## hydroxylated anatase TiO2(001), with 4.7 terminal OH per nm², Ti atom (in C11H19O2Ti; bonded to 2 O and 5 C, and to O of the surface) of the adsorbed product of the step O-Ti(C5Me5)(OMe)2* + H2O → O-Ti(C5Me5)(OH)(OMe)* + MeOH (earlier: Ti(C5Me5)(OMe)3 binds at O-H and loses OMe as MeOH), coverage 0.78 per nm²
r2SCAN ΔSCF on r2SCAN+rVV10 geometries results
remark: its lab check passed, but had no case like this; the real surface's full reconstruction is left out; its calibration, in a metal, may not carry over; the product may have lower forms; less sure for a transition metal in a compound
binding energy Eb of the titanium 2p3/2 level with respect to the vacuum level of the surface without adsorbates (calibrated to one measured line): 462.43 eV